Calculated properties

1. GeLaPd<sub>2</sub>(100) surface (Pnma), sites: 2: the study of adsorption in the RPA (on RPBE's orbitals and structures) RPA site energy difference for adsorbed H (atop minus most favorable other site) -0.17 eV
2. AsPt<sub>5</sub>Zn(001) surface (P4/mmm): the study of adsorption in the RPA (on RPBE's orbitals and structures) RPA site energy difference for adsorbed H (atop minus most favorable other site) 0.52 eV
3. ErNiSi<sub>3</sub>(010) surface (Cmmm): the study of adsorption in the RPA (on RPBE's orbitals and structures) RPA site energy difference for adsorbed H (atop minus most favorable other site) -0.26 eV
4. CdPt5As(001) surface (#123): the study of adsorption in the RPA (on RPBE's orbitals and structures) RPA site energy difference for adsorbed H (atop minus most favorable other site) 0.49 eV
5. PdSr(010) surface (Cmcm), sites: 2: the study of adsorption in the RPA (on RPBE's orbitals and structures) RPA site energy difference for adsorbed H (atop minus most favorable other site) -0.42 eV, ΔE<sub>RPA</sub>(top − best non-top site) for CO 0.07 eV
6. GaNiPt<sub>3</sub>(010) surface (Cmcm): the study of adsorption in the RPA (on RPBE's orbitals and structures) RPA site energy difference for adsorbed H (atop minus most favorable other site) 0.11 eV
7. AgAsPt<sub>5</sub>(001) surface (P4/mmm): the study of adsorption in the RPA (on RPBE's orbitals and structures) RPA site energy difference for adsorbed H (atop minus most favorable other site) 0.15 eV
8. BInNiRh<sub>2</sub>(100) surface (P4/mmm), sites: 2: the study of adsorption in the RPA (on RPBE's orbitals and structures) RPA site energy difference for adsorbed H (atop minus most favorable other site) 0.35 eV, ΔE<sub>RPA</sub>(top − best non-top site) for CO -0.26 eV